Simulation summary

| Formula | Method | Remark | Result |
|---|---|---|---|
| B40H27C23N10 glass (1.783 g/cc) | DFT (r2SCAN) | a learned potential made the glass | dielectric constant κ (static) 7.143 |
| 50.9SnO2–24.2In2O3–24.8ZnO glass (mol%) | DFT (r2SCAN) | a learned potential made the glass | dielectric constant κ (static) 16.501 |
| Sc40O60 glass | DFT (r2SCAN) | a learned potential made the glass | static permittivity relative to vacuum, εr(ω → 0) 20.23; ion-clamped dielectric constant 4.37 |
| 68.6TiO2–16.3Nb2O5–15.1SiO2 glass (mol%) | DFT (r2SCAN) | a learned potential made the glass | dielectric constant κ (static) 20.907 |
| 83.7HfO2–11.6La2O3–4.7Al2O3 glass (mol%) | DFT (r2SCAN) | a learned potential made the glass | dielectric constant κ (static) 18.282 |
| 85TiO2–15HfO2 glass (mol%) | DFT (r2SCAN) | a learned potential made the glass | dielectric constant κ (static) 29.157 |
| 76.6SiO2–17TiO2–6.4Al2O3 glass (mol%) | DFT (r2SCAN) | a learned potential made the glass | dielectric constant κ (static) 5.402 |
| amorphous Si60Al25B15 oxynitride with 42% N | DFT (r2SCAN) | a learned potential made the glass | dielectric constant κ (static) 6.271 |
| Ge35Se49Te16 glass | DFT (r2SCAN) | a learned potential made the glass | dielectric constant κ (static) 12.951 |
| amorphous B34Al33Si33 oxide | DFT (r2SCAN) | a learned potential made the glass | dielectric constant κ (static) 4.907 |
| 62.5ZnO–23.9SnO2–7.4Ga2O3–6.2Al2O3 glass (mol%) | DFT (r2SCAN) | a learned potential made the glass | dielectric constant κ (static) 13.309 |
| 55.3ZrO2–17.6Ta2O5–18.9MgO–8.2Y2O3 glass (mol%) | DFT (r2SCAN) | a learned potential made the glass | dielectric constant κ (static) 21.897 |
| amorphous Ti65Zr35 oxide | DFT (r2SCAN) | a learned potential made the glass | dielectric constant κ (static) 29.334 |
| 65.3Al2O3–26.4SiO2–8.3TiO2 glass (mol%) | DFT (r2SCAN) | a learned potential made the glass | dielectric constant κ (static) 8.594 |
| amorphous Sn70W19Zn11 oxide | DFT (r2SCAN) | a learned potential made the glass | dielectric constant κ (static) 16.811 |
| amorphous Sr31B28Al23Si18 oxynitride with 42% N | DFT (r2SCAN) | a learned potential made the glass | dielectric constant κ (static) 9.826 |
| 88.7Ta2O5–11.3HfO2 glass (mol%) | DFT (r2SCAN) | a learned potential made the glass | dielectric constant κ (static) 20.155 |
| 83.7ZnO–16.3In2O3 glass (mol%) | DFT (r2SCAN) | a learned potential made the glass | dielectric constant κ (static) 13.992 |
| 36.4Al2O3–45SiO2–11.6P2O5–7Li2O glass (mol%) | DFT (r2SCAN) | a learned potential made the glass | dielectric constant κ (static) 6.267 |
| 91.9SiO2–8.1Al2O3 glass (mol%) | DFT (r2SCAN) | a learned potential made the glass | dielectric constant κ (static) 4.195 |
| Si55H45 glass (2.042 g/cc) | DFT (r2SCAN) | a learned potential made the glass | dielectric constant κ (static) 11.413 |
| amorphous Si66Ge34 oxide | DFT (r2SCAN) | a learned potential made the glass | dielectric constant κ (static) 4.477 |
| 42.7ZrO2–12.4Ta2O5–22.5HfO2–22.5TiO2 glass (mol%) | DFT (r2SCAN) | a learned potential made the glass | dielectric constant κ (static) 21.790 |
| amorphous Si91Mg9 oxide | DFT (r2SCAN) | a learned potential made the glass | dielectric constant κ (static) 4.372 |